DFT results

## (100)-oriented Fe2CoNi surface (I-4m2), 3.5 Å film
PBE results
net spin moment: 2.1 μB per atom

## PdNi (P-6m2)
r2SCAN results
net spin moment: 0.6 μB per atom